First-principles data

With rev-vdW-DF2, we obtain for the band of the O-H stretch of weakly hydrogen-bonded OH bonded to Si (the lower in wavenumber of 2 such; 2 modes per cell) at the reacting site before the step O-SiMe3* + Si2Cl6 → O-Si(SiCl3)Cl2* + SiMe3Cl (earlier: SiMe3(NMe2) binds at O-H and loses NMe2 as HNMe2; SiCl3 = trichlorosilyl) on α-cristobalite SiO2(101) slab bearing 4.9 single silanols (≡Si-OH) per square nanometer of surface (simulation cell of 1.6 nm²) (remark: such values missed their lab check in r2SCAN+rVV10) an intensity-weighted band center in the harmonic approximation of 3537 cm^-1.